First-principles data

With r²SCAN, we obtain for an O atom (bonded to 1 In and 2 Ga; 2.76 Å from the defect) at an O vacancy holding one H (charge -1; as H on metal; the missing O was bonded to 1 Ga and 2 Zn; nearest metals Zn at 1.3 Å, Zn at 1.6 Å, Ga at 1.7 Å, In at 3.1 Å and Zn at 3.5 Å) in a-InGaZnO₄ (low density, 5.24 g/cc) (remark: not checked against measurements; a learned potential made the glass; metals trap two of the electrons, and in HSE06 such forms are almost never as stable as charge +1; without the cell's charged background, about 0.2 eV higher per unit of positive charge; with the core hole its sign may differ) an initial-state ΔBE(O 1s) vs. the O mean in the defect-free film of -0.63 eV and an initial-state O 1s core-level shift (CLS) from the same atom's binding energy in the pristine structure of -0.06 eV.